First-principles data

Formula	System	Functional	Remark	Result
low-density non-crystalline InGaZnO4 (mass density 5.24 g/cm³)	In atom (bonded to 5 O; 3.43 Å from the defect) at an O vacancy with one H 4.2 Å away (charge -1; as H on metal; the missing O was bonded to 2 In and 1 Zn; the metals nearest to the vacant site are In at 1.6 Å, In at 1.8 Å, Zn at 2.2 Å, Zn at 2.6 Å and In at 3.4 Å)	r²SCAN	such values missed their lab check, which had only other elements; a learned potential made the glass; metals trap two of the electrons, and in HSE06 such forms are almost never as stable as charge +1	¹¹⁵In NMR quadrupolar coupling parameter C_Q 105 MHz; electric field gradient asymmetry parameter 0.08
amorphous In-Zn mixed oxide with a molar In-to-Zn ratio of 5:1	In atom (bonded to 6 O; 3.06 Å from the defect) at interstitial H (charge -1; as H on metal; nearest metals In at 1.8 Å, In at 2.1 Å, In at 2.8 Å, In at 3.1 Å and In at 3.2 Å)	LAK on r²SCAN geometries	such values missed their lab check, which had only other elements; a learned potential made the glass; usually not the lowest form at this charge	¹¹⁵In NMR quadrupolar coupling parameter C_Q 181 MHz
amorphous In-Zn mixed oxide with a molar In-to-Zn ratio of 2:1	In atom (bonded to 4 O and 1 H; to 4 O without the defect; 1.95 Å from the defect) at an O vacancy holding one H (charge -1; as H on metal; the missing O was bonded to 3 In; nearest metals In at 1.7 Å, In at 1.9 Å, In at 2.2 Å, In at 3.3 Å and In at 3.7 Å)	LAK on r²SCAN geometries	such values missed their lab check, which had only other elements; a learned potential made the glass; it may ionize in a larger cell; metals trap two of the electrons, and in HSE06 such forms are almost never as stable as charge +1	¹¹⁵In NMR quadrupolar coupling parameter C_Q -247 MHz
amorphous In-Ga-Zn oxide (In:Ga:Zn = 2:3:1)	In atom (bonded to 5 O; to 6 O without the defect; 2.83 Å from the defect) at an O vacancy with one H 3.4 Å away (charge -1; as H on metal; the missing O was bonded to 2 In, 1 Ga and 1 Zn; the metals nearest to the vacant site are In at 1.5 Å, In at 1.8 Å, In at 2.6 Å, In at 2.8 Å and Ga at 3.4 Å)	r²SCAN	such values missed their lab check, which had only other elements; a learned potential made the glass; metals trap two of the electrons, and in HSE06 such forms are almost never as stable as charge +1	¹¹⁵In NMR quadrupolar coupling parameter C_Q -220 MHz; electric field gradient asymmetry parameter 0.41
amorphous In-Ga-Zn-O (In:Ga:Zn = 3:2:1)	In atom (bonded to 6 O; 2.70 Å from the defect) at interstitial H (charge +1; as a hydroxyl; nearest metals Ga at 2.3 Å, Zn at 2.5 Å, Ga at 2.7 Å, In at 2.7 Å and Ga at 3.0 Å)	HSE06 on r²SCAN geometries	such values missed their lab check, which had only other elements; a learned potential made the glass	¹¹⁵In NMR quadrupolar coupling parameter C_Q -311 MHz
amorphous In-Ga mixed oxide with a molar In-to-Ga ratio of 2:1	In atom (neighbours O at 2.08, 2.16, 2.20 and 2.29 Å; H at 1.73 Å; nearest metal In at 3.26 Å; 1.73 Å from the defect) at two interstitial H from a split H2 (charge 0; as one H on metal and a hydroxyl; the metals nearest to either H are In at 1.7 Å, Ga at 2.5 Å, In at 2.7 Å, In at 2.8 Å and In at 3.0 Å)	r²SCAN	such values missed their lab check, which had only other elements; a learned potential made the glass	¹¹⁵In NMR quadrupolar coupling parameter C_Q -456 MHz; electric field gradient asymmetry parameter 0.34
amorphous In-Ga mixed oxide with a molar In-to-Ga ratio of 3:1	In atom (bonded to 5 O at 2.08 to 2.28 Å), defect-free, quenched sample 8	HSE06 on r²SCAN geometries	such values missed their lab check, which had only other elements; a learned potential made the glass	¹¹⁵In NMR quadrupolar coupling parameter C_Q -272 MHz
amorphous In2O3	In atom (bonded to 4 O; to 5 O without the defect; 2.51 Å from the defect) at an O vacancy (charge +2; the missing O was bonded to 4 In; nearest metals In at 2.3 Å, In at 2.5 Å, In at 2.5 Å, In at 2.7 Å and In at 3.7 Å)	LAK on r²SCAN geometries	such values missed their lab check, which had only other elements; a learned potential made the glass	¹¹⁵In NMR quadrupolar coupling parameter C_Q -185 MHz
amorphous In-Ga-Zn-O (In:Ga:Zn = 10:1:1)	In atom (with a share of the trapped electrons; neighbours O at 2.08, 2.17 and 2.19 Å; nearest metal In at 2.93 Å; 2.66 Å from the defect) at interstitial H (charge -1; as a hydroxyl; nearest metals In at 2.6 Å, In at 2.6 Å, In at 2.7 Å, In at 2.8 Å and In at 3.1 Å)	r²SCAN	such values missed their lab check, which had only other elements; a learned potential made the glass; it may ionize in a larger cell; metals trap two of the electrons, and in HSE06 such forms are almost never as stable as charge +1	¹¹⁵In NMR quadrupolar coupling parameter C_Q -356 MHz; electric field gradient asymmetry parameter 0.15
amorphous In-Ga-Zn-O (In:Ga:Zn = 3:1:2)	In atom (bonded to 6 O; 3.76 Å from the defect) at interstitial H (charge -1; as H on metal; nearest metals Zn at 1.6 Å, Zn at 1.8 Å, Zn at 3.0 Å, Zn at 3.6 Å and Ga at 3.7 Å)	LAK on r²SCAN geometries	such values missed their lab check, which had only other elements; a learned potential made the glass; usually not the lowest form at this charge; includes a lasting rearrangement of the glass	¹¹⁵In NMR quadrupolar coupling parameter C_Q -132 MHz
amorphous In-Ga-Zn oxide (In:Ga:Zn = 3:1:1)	In atom (with a share of the trapped electrons; neighbours O at 2.21, 2.23, 2.29 and 2.42 Å; nearest metal In at 3.22 Å; 1.77 Å from the defect) at an O vacancy (charge 0; the missing O was bonded to 4 In; nearest metals In at 1.8 Å, In at 2.1 Å, In at 2.4 Å, In at 2.6 Å and In at 3.8 Å)	r²SCAN	such values missed their lab check, which had only other elements; a learned potential made the glass	¹¹⁵In NMR quadrupolar coupling parameter C_Q 229 MHz; electric field gradient asymmetry parameter 0.30
amorphous In-Zn mixed oxide with a molar In-to-Zn ratio of 1:2	In atom (bonded to 6 O at 2.12 to 2.26 Å), defect-free, quenched sample 7	r²SCAN	such values missed their lab check, which had only other elements; a learned potential made the glass	¹¹⁵In NMR quadrupolar coupling parameter C_Q -174 MHz; electric field gradient asymmetry parameter 0.53
amorphous In-Ga-Zn-O (In:Ga:Zn = 4:1:1)	In atom (bonded to 5 O and 1 H; to 5 O without the defect; 1.99 Å from the defect) at an O vacancy with one H 3.5 Å away (charge -1; as H on metal; the missing O was bonded to 2 In and 1 Ga; the metals nearest to the vacant site are In at 1.7 Å, In at 1.8 Å, In at 2.1 Å, In at 3.0 Å and In at 3.6 Å)	LAK on r²SCAN geometries	such values missed their lab check, which had only other elements; a learned potential made the glass; it may ionize in a larger cell; metals trap two of the electrons, and in HSE06 such forms are almost never as stable as charge +1	¹¹⁵In NMR quadrupolar coupling parameter C_Q -138 MHz
amorphous In-Ga mixed oxide with a molar In-to-Ga ratio of 1:1	In atom (bonded to 5 O and 1 H; to 6 O without the defect; 2.09 Å from the defect) at an O vacancy with one H 3.3 Å away (charge -1; as H on metal; the missing O was bonded to 1 In and 2 Ga; the metals nearest to the vacant site are In at 1.5 Å, Ga at 1.7 Å, Ga at 2.7 Å, Ga at 3.5 Å and In at 3.7 Å)	r²SCAN	such values missed their lab check, which had only other elements; a learned potential made the glass; metals trap two of the electrons, and in HSE06 such forms are almost never as stable as charge +1	¹¹⁵In NMR quadrupolar coupling parameter C_Q 215 MHz; electric field gradient asymmetry parameter 0.55